Relaxed structures from a DFT study of the reaction Zn-O-H* + SiH(NMe2)3 → Zn-O-SiH(NMe2)2* + HNMe2 (next cycle's ligand exchange; following O-H* + ZnMe2 → O-ZnMe* + CH4 and then O-ZnMe* + H2O → O-Zn(OH)* + CH4; the grafted Zn is bonded to one O and one OH of the surface) on α-cristobalite SiO2(101) with 4.9 single silanols per nm²

They can include metastable forms, forms that only their symmetry keeps from distorting, and reference structures, such as a clean host or a free molecule. Many lattices were held, and may come from another functional. Learned potentials proposed many of the starting structures, and made any amorphous part.

A slab (4 C, 28 H, 2 N, 65 O, 33 Si and 1 Zn atoms), relaxed in r2SCAN+rVV10 with the first 40 atoms held:
133
Lattice="12.8567 0 0 -2.0524 12.6918 0 0 0 27.5" pbc="T T F"
H 7.08 2.814 6
H 3.353 5.987 6
H -0.375 9.16 6
H 8.755 12.333 6
H 1.73 0.184 6.474
H 10.859 3.357 6.474
H 7.132 6.53 6.474
H 3.405 9.703 6.474
O 5.86 1.102 7.332
O 2.133 4.275 7.332
O 11.262 7.448 7.332
O 7.535 10.621 7.332
Si 6.589 2.542 7.355
Si 2.862 5.715 7.355
Si -0.866 8.888 7.355
Si 8.264 12.061 7.355
Si 2.254 0.294 7.843
O 9.266 0.518 7.774
Si 11.383 3.467 7.843
O 5.539 3.691 7.774
Si 7.656 6.64 7.843
O 1.812 6.864 7.774
Si 3.929 9.813 7.843
O 10.942 10.037 7.774
O 0 2.816 7.898
O 9.129 5.989 7.898
O 5.402 9.162 7.898
O 1.675 12.335 7.898
Si 5.232 0.017 8.345
O 2.383 1.84 8.29
Si 1.505 3.19 8.345
O 11.512 5.013 8.29
Si 10.634 6.363 8.345
O 7.785 8.186 8.29
Si 6.907 9.536 8.345
O 4.058 11.358 8.29
O 7.806 2.577 8.414
O 4.078 5.75 8.414
O 0.351 8.923 8.414
O 9.48 12.096 8.414
Si 9.103 1.718 8.846
Si 5.381 4.899 8.844
O 10.409 2.67 8.868
O 6.684 5.85 8.867
Si 1.649 8.066 8.859
O 2.956 9.016 8.865
Si 10.775 11.237 8.852
O -0.775 12.191 8.867
O 5.287 0.622 9.846
O 1.554 3.785 9.849
O 10.65 6.989 9.834
O 6.951 10.177 9.82
O 8.868 1.13 10.329
O 5.197 4.339 10.346
O 10.523 10.678 10.343
O 1.443 7.499 10.358
O 5.487 8.524 11.244
O 1.784 11.621 11.247
Si 4.628 0.329 11.286
O 0.091 2.121 11.274
Si 0.903 3.522 11.297
O 9.256 5.317 11.297
Si 10.026 6.743 11.3
Si 6.304 9.924 11.269
O 3.623 1.559 11.629
O -0.1 4.734 11.639
O 5.293 11.136 11.604
O 9.005 7.935 11.667
Si 9.386 1.318 11.846
Si 5.71 4.559 11.862
Si 1.95 7.69 11.889
O -0.314 10.171 11.937
Si 11.081 10.827 11.856
O 10.844 0.636 12.008
O 7.16 3.892 12.09
O 3.431 7.058 12.054
O 9.551 2.877 12.232
Si 12.369 1.05 12.336
O 5.822 6.11 12.289
O 2.054 9.236 12.327
O -1.667 12.388 12.296
O 2.052 3.478 12.444
Si 8.707 4.249 12.386
O 11.214 6.739 12.399
Si 4.959 7.477 12.365
O 7.465 9.92 12.387
Si 1.183 10.611 12.395
O 5.744 0.328 12.472
Si 3.445 2.715 12.736
O 8.339 0.59 12.837
O 4.643 3.789 12.804
Si -0.33 5.874 12.77
Si 8.789 9.081 12.801
Si 5.074 12.205 12.796
O 0.942 6.863 12.853
O 10.069 10.062 12.855
O 12.489 1.799 13.793
O 1.197 11.279 13.83
O 8.824 4.83 13.897
O 5.208 8.091 13.852
H 4.98 9.017 14.018
O 3.431 1.982 14.206
H -0.41 4.206 14.235
O -0.638 5.144 14.196
H 9.691 5.134 14.194
O 4.95 11.378 14.177
O 8.599 8.451 14.28
H 12.109 1.326 14.539
H 7.73 8.075 14.457
Zn 3.969 0.017 14.679
H 6.392 2.641 14.943
H 4.56 11.894 14.926
H 3.89 2.477 14.996
H 5.835 4.3 15.232
O 5.616 0.283 15.727
C 6.034 3.334 15.705
N 4.787 2.819 16.313
H 2.065 2.184 16.352
H 1.18 0.667 16.505
H 6.823 3.477 16.455
H 3.911 4.696 16.712
N 3.247 0.487 16.775
Si 4.893 1.149 16.857
C 2.01 1.253 16.914
H 0.269 11.289 16.968
C 4.237 3.803 17.254
H 2 11.302 17.327
C 1.071 11.867 17.437
H 3.377 3.395 17.789
H 1.778 1.474 17.966
H 4.987 4.11 17.995
H 5.465 1.053 18.223
H 0.849 11.976 18.506

A slab (4 C, 28 H, 2 N, 65 O, 33 Si and 1 Zn atoms), relaxed in r2SCAN+rVV10 with the first 40 atoms held:
133
Lattice="12.8567 0 0 -2.0524 12.6918 0 0 0 27.5" pbc="T T F"
H 7.08 2.814 6
H 3.353 5.987 6
H -0.375 9.16 6
H 8.755 12.333 6
H 1.73 0.184 6.474
H 10.859 3.357 6.474
H 7.132 6.53 6.474
H 3.405 9.703 6.474
O 5.86 1.102 7.332
O 2.133 4.275 7.332
O 11.262 7.448 7.332
O 7.535 10.621 7.332
Si 6.589 2.542 7.355
Si 2.862 5.715 7.355
Si -0.866 8.888 7.355
Si 8.264 12.061 7.355
Si 2.254 0.294 7.843
O 9.266 0.518 7.774
Si 11.383 3.467 7.843
O 5.539 3.691 7.774
Si 7.656 6.64 7.843
O 1.812 6.864 7.774
Si 3.929 9.813 7.843
O 10.942 10.037 7.774
O 0 2.816 7.898
O 9.129 5.989 7.898
O 5.402 9.162 7.898
O 1.675 12.335 7.898
Si 5.232 0.017 8.345
O 2.383 1.84 8.29
Si 1.505 3.19 8.345
O 11.512 5.013 8.29
Si 10.634 6.363 8.345
O 7.785 8.186 8.29
Si 6.907 9.536 8.345
O 4.058 11.358 8.29
O 7.806 2.577 8.414
O 4.078 5.75 8.414
O 0.351 8.923 8.414
O 9.48 12.096 8.414
Si 9.11 1.721 8.851
O 10.409 2.679 8.867
Si 5.378 4.894 8.858
O 6.682 5.849 8.865
Si 1.65 8.065 8.856
O 2.955 9.02 8.866
Si 10.776 11.237 8.853
O -0.774 12.189 8.867
O 5.264 0.623 9.846
O 1.522 3.827 9.825
O 10.655 7.01 9.821
O 6.928 10.184 9.821
O 10.526 10.667 10.343
O 8.94 1.149 10.355
O 5.193 4.341 10.366
O 1.453 7.49 10.354
O 0.063 2.158 11.245
O 9.158 5.361 11.217
O 5.434 8.528 11.213
Si 6.238 9.933 11.249
Si 4.545 0.406 11.272
Si 0.847 3.581 11.266
Si 9.962 6.769 11.251
O 1.665 11.711 11.278
O 3.597 1.67 11.595
O -0.184 4.787 11.584
O 8.945 7.979 11.577
O 5.22 11.149 11.576
Si 9.389 1.39 11.892
Si 5.631 4.563 11.913
Si 1.895 7.725 11.897
Si 11.027 10.85 11.873
O -0.376 10.194 12.049
O 10.849 0.782 12.206
O 7.105 3.96 12.188
O 3.37 7.12 12.164
O 9.486 2.957 12.259
O 5.751 6.134 12.291
O 2.004 9.284 12.274
O -1.698 12.416 12.262
Si 12.416 1.122 12.395
O 1.994 3.611 12.4
Si 8.657 4.337 12.376
O 11.11 6.769 12.391
Si 4.913 7.51 12.374
O 7.381 9.949 12.392
Si 1.139 10.653 12.424
O 5.681 0.364 12.458
Si -0.417 5.91 12.731
Si 8.707 9.085 12.738
Si 5.024 12.264 12.725
O 8.293 0.625 12.812
Si 3.321 2.755 12.796
O 0.845 6.914 12.832
O 9.968 10.089 12.84
O 4.576 3.79 12.856
O 8.926 5.035 13.83
O 5.149 8.256 13.814
O -0.161 1.8 13.854
O 1.3 11.265 13.88
H 0.775 1.837 14.115
H 9.853 5.022 14.118
O -0.773 5.177 14.147
H 6.066 8.239 14.13
O 8.351 8.335 14.143
O 3.036 1.992 14.172
H 8.673 7.43 14.247
H 4.83 10.55 14.166
O 4.9 11.517 14.186
H -0.396 4.3 14.291
Zn 3.684 0.29 14.4
H 3.855 12.274 15.229
O 5.208 0.138 15.666
H 2.701 10.428 16.236
H 4.034 9.534 16.993
H 8.326 1.743 17.076
C 3.181 10.199 17.189
Si 5.279 0.283 17.338
H 6.512 3.438 17.371
H 8.039 0.087 17.642
H 3.94 0.841 17.638
H 2.459 9.64 17.801
C 7.846 1.14 17.859
N 6.416 1.393 17.92
N 3.616 11.409 17.872
C 6.092 2.789 18.153
H 5.01 2.931 18.167
H 8.326 1.387 18.816
H 6.492 3.123 19.119
H 5.051 10.506 19.123
C 4.159 11.143 19.191
H 4.441 12.076 19.682
H 3.428 10.625 19.828
